[r2SCAN] Y4N3 (R-3m): r2SCAN electron-phonon resistivity at 300 K in the lowest-resistivity direction, including any SOC correction = 21.63 uOhm cm
[HSE06] Sc2GeTe4 (I-42d, no. 122): calculated smallest valence-to-conduction band separation at the same k-point = 0.82 eV
[r2SCAN] (0001) Li2UCl6 surface (P-31m, no. 162) (remark: may be polar): surface energy = 0.41 J m⁻²
[r2SCAN] Ni2In-type MnPtGa: K0 = 150 GPa